Computed values

formula & space group & case & functional & remark & result \\
\hline
a-MoO3 surface (4.1 OH nm⁻²) representing the native oxide of molybdenum & - & reaction MoOF4 → MoOF3* + F*, 1.46 nm² cell & HSE06-D3(BJ)//r2SCAN+rVV10 & r2SCAN+rVV10 missed its lab check on barriers; from a constrained structure, not a true saddle; one patch of a glass that a learned potential made & barrier height measured from the adsorbed state 1.18 eV; ΔETS (vs. separated reactants) 0.32 eV \\
reaction cyclo[CH2CH2CH2CHCH2CH2CHCH]* → cod* + H* on Al-terminated θ-CuAl2(001) & - & cod: 1,5-cyclooctadiene & harmonic transition-state theory on r2SCAN+rVV10//rev-vdW-DF2 & the same calculation in rev-vdW-DF2 missed its lab check on barriers; the surface itself rearranges & lg(k_fwd/s⁻¹) at 200 °C 1.2; lg(k_fwd/s⁻¹) at 300 °C 3.3; lg(k_fwd/s⁻¹) at 400 °C 4.7; log10 of the reverse rate constant in s⁻¹ at 300 °C, per site at unit coverages 5.3 \\
N vacancy close to the interface between SiO2 and the underlying Si3N4 & - & 1.1 Å into the amorphous Si3N4 from interface 2, at a site bonded to 3 Si & TASK & one site in one model; the defect moves or rebonds away from this site; the same calculation in HSE06 missed its lab check & +1/0 trap level above the valence band edge of amorphous Si3N4 1.92 eV; 0/-1 trap level above the valence band edge of amorphous Si3N4 2.34 eV \\
parallel bilayer of BN in Ab Ab stacking & - & under a vertical pressure of 2 GPa, sites lettered from the bottom, anions in capitals & LDA & not checked against measurements & energy (enthalpy) relative to Ab Bc stacking 47.71 meV per unit cell; d_int (distance between the layers' facing atomic planes) 3.361 Å \\
N on O's site in amorphous Ga-Zn oxide (Ga:Zn = 5:1) & - & at an O site originally bonded to Ga at 1.84 Å, Ga at 1.86 Å, Zn at 2.03 Å & HISS & a learned potential made the glass; not checked against measurements, and a related check on crystals missed; one site in one model & (+1/-1) charge transition level below the CBM 2.23 eV; (+1/-1) charge transition level above the VBM 2.41 eV \\
IGZO & P2/m & Ir substituting for Ga, Ga and Zn ordered in rows, charge +3, spin 1/2, about Cs symmetry, nucleus: Zn with 4 O at 1.92 to 2.22 Å, 3.46 Å from the atom with the most spin, mean of 2 alike & HSE06 & - & CQ(⁶⁷Zn) 36.7 MHz; electric field gradient asymmetry parameter 0.13; Voronoi atomic spin population ρ -0.001 electrons; spin-up minus spin-down p occupation in the atom's PAW sphere -0.001 electrons \\
pair of neutral Re and Pb atoms in vacuum & - & lowest electronic state found, spin-unrestricted & scalar-relativistic r2SCAN & - & expectation value of S² at a separation of 1.6 Å 1.03; expectation value of S² at a separation of 1.8 Å 3.82; expectation value of S² at a separation of 2 Å 3.85; expectation value of S² at a separation of 2.2 Å 4.03; expectation value of S² at a separation of 2.4 Å 4.38 \\
cassiterite (tin dioxide) & - & C substituting for Sn, neutral, C relaxed off the site, like an interstitial beside a vacancy, 1e20 defects/cm³ & PBEsol (partly with r2SCAN force constants) + T-matrix and Boltzmann transport & the same calculation in r2SCAN missed its lab check & average inverse phonon lifetime due to defects at 1.5 THz 10 ns⁻¹; average inverse phonon lifetime due to defects at 2 THz 45 ns⁻¹; average inverse phonon lifetime due to defects at 3 THz 130 ns⁻¹; average inverse phonon lifetime due to defects at 4 THz 160 ns⁻¹; average inverse phonon lifetime due to defects at 6 THz 170 ns⁻¹; average inverse phonon lifetime due to defects at 8 THz 150 ns⁻¹ \\
a-InGaZnO (In:Ga:Zn = 3:1:2) & - & Zn atom (bonded to 4 O and 1 H; to 4 O without the defect; 1.82 Å from the defect) at interstitial H (charge -1; as H on metal; nearest metals In at 1.8 Å, Zn at 1.8 Å, In at 2.8 Å, Zn at 2.8 Å and Zn at 3.0 Å) & HSE06 on r2SCAN geometries & such values missed their lab check; a learned potential made the glass; usually not the lowest form at this charge; includes a lasting rearrangement of the glass & ⁶⁷Zn C_Q -24.6 MHz \\
bixbyite indium oxide & Ia-3 & O–O defect pair (O_i–O_i), charge +1, spin 1/2, about C1 symmetry, nucleus: In with 6 O at 2.09 to 2.23 Å, 2.2 Å from the atom with the most spin & HSE06 & - & CQ(¹¹⁵In) 222 MHz; electric field gradient asymmetry parameter 0.33; Voronoi atomic spin population ρ -0.002 electrons; s contribution to the site's PAW-sphere spin magnetisation -0.001 electrons; spin-up minus spin-down p occupation in the atom's PAW sphere -0.003 electrons \\
gas-phase dissociative ionization e⁻ + InMe(OSiH3) → InMe + SiH3O⁺ (rearranged) + 2 e⁻ & - & - & ωB97M-V//ωB97X-D3(BJ) & not checked against measurements & reaction threshold energy from thermochemistry at 0 K 8.85 eV \\
cubic (zinc blende) AlN with 8.33% cation substitution by Ca and 8.33% anion substitution by O & - & stress-free, one quasi-random Al44Ca4N44O4 cell & LDA & not checked against measurements & ΔE vs. wurtzite (B4) 45.1 meV per formula unit \\
the reactant complex of the gas-phase reaction Hf(N(CH3)2)3Cp + SiH3OH → Hf(N(CH3)2)2(OSiH3)Cp + HN(CH3)2 & - & singlet; second reactant: a molecular model of a lone silanol, in its smallest model; surface modeled: silica & ωB97X-D3(BJ) & - & r(Hf–N) of the scissile bond 2.07 Å; bond order (Mayer) of the Hf–N bond broken on going from reactants to products 1.07; r(H–O) of the scissile bond 0.96 Å; bond order (Mayer) of the H–O bond broken on going from reactants to products 0.93; Hf–O distance (bond formed in the reaction) 2.26 Å; MBO of the Hf–O bond that forms in the reaction 0.37 \\
Ta-containing (21-31) twin boundary (TB) in HCP Ru & - & substituting for Ru, 1.07 solute atoms per nm² & r2SCAN + Landauer transport & this method missed its lab check on pure metals' clean boundaries; may not be converged & solute-induced increase in specific grain boundary resistance 0.034 fΩ m²; resistance-area product 0.801 fΩ m²; average electron reflection coefficient 54.9 %; G/A (Landauer) 0.6850 ×10¹⁵ S/m² \\
gallium nitride & - & interstitial H, in its lowest form at each charge & HSE06 & not checked against measurements & (+1/-1) charge transition level above the VBM 2.83 eV; pressure derivative of the (+1/-1) level position above the valence-band maximum -10 meV/GPa; pressure derivative of the (+1/-1) level depth below the conduction-band minimum 48 meV/GPa \\
tungsten carbide & P-6m2 & freestanding 0.87-nm-diameter nanowire oriented along the [0001] direction, 16 atoms per repeat, as W8C8 & r²SCAN & magnetic here, unlike the bulk, perhaps spuriously & density of states at the Fermi level 0.493 states/(eV atom) \\
gaseous Ru(Me-amd)2(CO)2⁻ & - & doublet, anion of: dicarbonylbis(N,N'-dimethylacetamidinato)ruthenium & ωB97X-D3(BJ) & - & minimum bond angle θ(N–Ru–N) 56 degrees; θ_max(N–Ru–N) 126 degrees \\
gaseous BF2Br & - & name: bromodifluoroborane & B2GP-PLYP-D3(BJ)//ωB97X-D3(BJ) & not checked against measurements; the ion is at best metastable & EA_ad 0.02 eV; vertical electron detachment energy of the anion 1.77 eV \\
Nb on W's site beside a vacancy of Se in free-standing monolayer 2H-WSe2 & - & - & r2SCAN+rVV10 + SOC & a carrier spreads over the cell; such values missed their lab check & (0/-1) charge transition level above the VBM 0.36 eV; (0/-1) charge transition level below the CBM 1.06 eV; (0/-1) transition level referenced to vacuum -4.73 eV \\
gas-phase DEA reaction IrOF2 + e⁻ → IrF2 + O⁻ & - & - & r2SCAN-D4//ωB97X-D3(BJ) & not checked against measurements; includes a large, rough spin-orbit shift & reaction threshold energy from thermochemistry at 0 K 3.36 eV \\
a-InGaZnO (In:Ga:Zn = 3:1:1) & - & O atom (neighbours Ga at 2.11 Å (which has 5 O), In at 2.16 Å (6 O), In at 2.17 Å (6 O), In at 2.28 Å (4 O); 3.07 Å from the defect) at an O vacancy (charge +1; the missing O was bonded to 4 In; nearest metals In at 2.1 Å, In at 2.2 Å, In at 2.6 Å, In at 2.6 Å and In at 3.7 Å) & r²SCAN & not checked against measurements; a learned potential made the glass; the structure isn't a minimum in HSE06; it may ionize in a larger cell; this form is never the stable one in HSE06 & ¹⁷O isotropic hfcc -59.4 MHz; smallest-magnitude ¹⁷O A-tensor principal component -51.2 MHz; oxygen-17 principal hyperfine parameter A of intermediate magnitude -51.5 MHz; ¹⁷O hyperfine principal value (largest in magnitude) -75.5 MHz \\
SiH2F2* dissociation into SiH2F* and F* on the Si-terminated C49-TiSi2(021) surface (a < c < b) & - & - & harmonic transition-state theory on optB88-vdW//rev-vdW-DF2 & the same calculation in rev-vdW-DF2 missed its lab check on barriers & lg(k_fwd/s⁻¹) at 200 °C 4.9; lg(k_fwd/s⁻¹) at 300 °C 6.1; lg(k_fwd/s⁻¹) at 400 °C 6.9; log10 of the reverse rate constant in s⁻¹ at 300 °C, per site at unit coverages 1.4; log10 of the probability of reaction per surface impingement from the gas at 300 °C -8.2 \\
a-InGaZnO (In:Ga:Zn = 2:1:2) & - & O atom (bonded to 2 Ga and 2 Zn; 3.02 Å from the defect) at an O vacancy (charge 0; the missing O was bonded to 3 In and 1 Ga; nearest metals Ga at 1.6 Å, In at 1.9 Å, In at 2.4 Å, In at 2.4 Å and Ga at 3.5 Å) & r²SCAN & not checked against measurements; a learned potential made the glass; with the core hole its sign may differ & ΔEB(O 1s, initial state) with respect to the pristine-film O average 0.36 eV; change in the atom's initial-state O 1s binding energy on introducing the defect -0.08 eV \\
gallium arsenide & F-43m & Ga-site Zn in the core of the 30° Ga-core Shockley partial, Burgers vector 1/6⟨112⟩, line along ⟨110⟩, glide plane (111), core structure: glide set, with its core atoms paired along the line, one defect per 16.0 Å of line & r²SCAN & this method missed its lab check in Si; includes the potential of a charged line, which depends on the cell & binding energy to the dislocation (positive = attractive) for a mid-gap Fermi level, charge state +1 at the core and -1 in the bulk 0.19 eV; segregation energy to the dislocation for charge state -1, sign chosen so that positive means attraction 0.00 eV \\
amorphous Al2O3 surface with an OH density of 7.2 nm⁻² & - & MoO2Cl2 adsorbed on a full inhibitor layer of benzotriazole (bound by benzotriazole + OH* → C6H4N3* + H2O; 3.6 per nm²), 1.11 nm² cell, gas at 10 Pa & transition-state theory on ωB97M-V//r2SCAN+rVV10 & not checked against measurements; one patch of a glass that a learned potential made; the slab has a lower form; with estimated vibrations & log10 of the equilibrium fractional coverage by the intact molecule at 400 °C, ignoring reactions -9.3 \\
TiF4 + AlH3 → TiHF3 + AlH2F (gas-phase ligand exchange) & - & - & ωB97X-D3(BJ) & - & singlet TS entropy with respect to the isolated reactants (step 2 of 2, 298 K, 1 bar) -143.4 J/(mol K); zero-point energy contribution to the transition-state enthalpy relative to the separated reactants (singlet pathway, step 2 of 2) 15.4 kJ/mol \\
free-standing monolayer 1T-PtS2 with two S vacancies, one in each face and as close as they can be & - & in a periodic sheet of 46 atoms & HSE06+rVV10 on r2SCAN+rVV10 geometries & - & E_HOMO vs. vacuum -6.33 eV; lowest unoccupied molecular orbital (LUMO) energy with respect to vacuum -5.17 eV \\
the gas-phase dissociative electron attachment e⁻ + GeH2(OH2) → GeH2⁻ + H2O & - & - & CCSD(T)//ωB97X-D3(BJ) & not checked against measurements & reaction threshold energy from thermochemistry at 0 K -0.62 eV \\
an isolated pair of neutral C and As atoms & - & lowest electronic state found, classical scattering by the repulsive part of the potential, by centre-of-mass energy & scalar-relativistic r2SCAN & not checked against measurements & elastic momentum-transfer cross section Qm at 100 eV 2.27 Å²; elastic momentum-transfer cross section Qm at 300 eV 1.24 Å²; elastic momentum-transfer cross section Qm at 1000 eV 0.575 Å²; elastic momentum-transfer cross section Qm at 3000 eV 0.242 Å² \\
bare Cu(111) surface & - & C atom (bonded to H, 2 C and Ru; one of 4 alike) of intact adsorbed tricarbonyl(1,3-cyclohexadiene)ruthenium, coverage 1.14 per nm² & r2SCAN+rVV10 & at best metastable, as a reacted form is lower & bonded C–H distance 1.09 Å; C-C bond length (min) 1.43 Å; largest bond length d(C–C) 1.51 Å; bonded C–Ru distance 2.18 Å; height h above the top non-H atom of the adsorbate-free slab 4.6 Å \\
TiBr4 adsorbed on the clean W(110) surface & - & coverage 0.88 per nm², intact & vdW-DF2 & the same calculation in r2SCAN+rVV10 missed its lab check; partly dissociated, with a bond stretched by over 18%; at best metastable, as a reacted form is lower in r2SCAN+rVV10 & adsorption energy E_ads (negative = exothermic) -2.26 eV \\
N2O adsorbed on α-cristobalite SiO2(101) with 2.4 –OSi(CH3)3 and 2.4 –OH per nm² & - & coverage 0.61 per nm², intact & rev-vdW-DF2//r2SCAN+rVV10 & not checked against measurements; one of several forms of this termination; at best metastable, as a reacted form is lower in r2SCAN+rVV10 & adsorption energy E_ads (negative = exothermic) -0.31 eV \\